First-principles data

Pt3Ru in Pmmm, orthorhombic was studied in PBEsol, where its ΔEf equals 0.01 eV atom⁻¹.
Within mBEEF, LiSScSe in P3m1, trigonal is found to have a ΔEf of -1.86 eV atom⁻¹.
Pb2SnGeAs4 in I-4 was studied in HSE06, where its ΔEf equals 0.07 eV atom⁻¹.
Within r2SCAN, Au5Mn in Cmmm, orthorhombic is found to have a ΔEf of -0.15 eV atom⁻¹.
Within HSE06, Gd2Mn2Si5Ge in Amm2 (remark: doubtful) is found to have a ΔEf of -0.17 eV atom⁻¹.
In2PS6Sb in Pmn21, orthorhombic was studied in PBEsol, where its ΔEf equals -0.38 eV atom⁻¹.
Within PBEsol, AuLaSi in Pmma, orthorhombic is found to have a ΔEf of -0.78 eV atom⁻¹.
ScRhCuMg in F-43m was studied in LDA, where its ΔEf equals -0.49 eV atom⁻¹.